AgSbF4 (#123) by TASK → m_h* (harmonic average over directions) 1.682 m0, median of the optical transition energies 9.081 eV
CsMnBr3 (Pm-3m) by GAM (remark: doubtful) → m_h* (harmonic average over directions) 0.835 m0
Sr4PBiS (I4mm) by PBEsol+D3(BJ) → m_h* (harmonic average over directions) 0.374 m0
Cd3BeS4 (#121), -1% uniaxial strain along [110] by r²SCAN → m_h* (harmonic average over directions) 0.447 m0, strain energy 0.543 meV atom⁻¹, uniaxial stress (+ tensile, − compressive) -0.700 GPa